amorphous HfO2 with 6.7 F per nm², surface Hf atom (bonded to 3 O and 3 F; 2.7 Å below the adsorbate-free surface's top heavy atom) beside intact adsorbed N2H4, coverage 0.84 per nm²
functional: PBEsol ΔSCF on r²SCAN+rVV10 geometries
remark: its lab check passed, but had no case like this; one small patch, and a learned potential made the glass; the surface is metastable, as it has a lower form; its calibration, in a metal, may not carry over; a bond of the surface opens; less sure for a transition metal in a compound
binding energy Eb of the hafnium 4f7/2 level with respect to the vacuum level of the surface without adsorbates (calibrated to one measured line): 22.38 eV